Computed values

Calculations on O vacancy with 2 added F atoms near the amorphous SiO₂/amorphous InGaZnO₄ interface (0.8 Å into the amorphous InGaZnO4 from interface 1) with TASK (remark: one site in one model; includes a wider rearrangement of the stack; the same calculation in HSE06 missed its lab check) yield a transition level above valence band of amorphous InGaZnO4 (+2/0) of 0.03 eV. With ωB97M-V//ωB97X-D3(BJ), we obtain for the gas-phase dissociative ionization e⁻ + SnHEt → SnEt⁺ + H + 2 e⁻ (remark: not checked against measurements) a thermochemical threshold energy at 0 K of 9.27 eV. With r2SCAN-D4//PBE0-D3(BJ), we obtain for the gas-phase reaction GaCl3(AsH3) → GaCl3 + AsH3 (remark: this method missed its lab check) a bond dissociation enthalpy at 298 K of 52.4 kJ/mol. With rev-vdW-DF2, we obtain for H₂O(ads) on O-precovered Rh(111) with an O areal density of 11.9 × 10^14 cm⁻² (1.01 nm² cell) (remark: this method missed its lab check on clean surfaces) an adsorption energy (negative if bound) of -0.65 eV and a change in adsorption energy from the clean surface (positive if weaker) of -0.15 eV. Calculations on acac_ad + NH₃_ad → Hacac_ad + NH₂_ad on the (101̄1) surface of Ru (Hacac: acetylacetone (enol), acac: acetylacetonate) with rev-vdW-DF2 yield a N-H distance in the transition state (breaking bond) of 1.88 Å, a O-H distance in the transition state (forming bond) of 1.02 Å, a magnitude of the transition state's imaginary frequency (rigid slab) of 235 cm-1, a net Bader charge on the adsorbate in the transition state of -1.02 e and a zero-point correction to the forward barrier of -0.05 eV. With rev-vdW-DF2, we obtain for dissociation of cyclic CH(SiI₂)CHCHCHCH* into (Cp)* + SiI₂* on Si-terminated CoSi₂(111) a Si-C distance in the transition state (breaking bond) of 2.46 Å, a magnitude of the transition state's imaginary frequency (rigid slab) of 206 cm-1, a net Bader charge on the adsorbate in the transition state of -0.64 e and a zero-point correction to the forward barrier of -0.06 eV. Calculations on sodium replacing aluminum (NaAl) in GaAl₇N₈ (Cm) (an ordered alloy, on the 2a site with 4 N neighbours at a mean 1.90 Å) with r²SCAN yield a Bader charge of the Na atom (defect charge -2) of 0.81 e. With r2SCAN+rVV10 in VASP, we obtain for C₂H₆ adsorption on Ge(100)-2×1 with a single H on each atom of every dimer (coverage 0.78 per nm², intact) (remark: not checked against measurements) an adsorption energy (negative if bound) of -0.20 eV. With scalar-relativistic ωB97M-V, we obtain for the In + Os system (two neutral atoms in free space) (lowest electronic state found, relative to the separate atoms) (remark: not checked against measurements; lacks spin-orbit coupling, which matters here) an interaction energy (1.1 Å apart) of 182.9 eV, an interaction energy (1.2 Å apart) of 118.9 eV, an interaction energy (1.3 Å apart) of 77.68 eV, an interaction energy (1.4 Å apart) of 50.94 eV, an interaction energy (1.5 Å apart) of 33.52 eV and an interaction energy (1.6 Å apart) of 21.90 eV. Calculations on the gas-phase abstraction Rh(cod)Cp + CH3 → Rh(cyclo[CH2CH2CHCHCH2CHCHCH])Cp + CH4 (cod: 1,5-cyclooctadiene) with ωB97X-D3(BJ) yield a reaction entropy at 298 K and 1 bar of 1.8 J/(mol K) and a zero-point contribution to the reaction enthalpy of 2.3 kJ/mol. With GGA-PBEsol, we obtain for amorphous W65O35 (melt-quenched) (remark: its elements have begun to separate, so it may depend on the cell's size; not fully relaxed; a learned potential made the glass) a density of states at the Fermi level of 0.47 states/(eV atom). Calculations on wurtzite Al₀.₆₇Sc₀.₃₃N alloyed with La at 16.7% of the cation sites ((0001) film at 0% biaxial strain, one quasi-random Al24Sc16La8N48 cell, uniform polarization reversal through the layered hexagonal structure) with HSE06 on r2SCAN+rVV10 geometries (remark: not checked against measurements) yield a switching barrier of 255.4 meV per formula unit.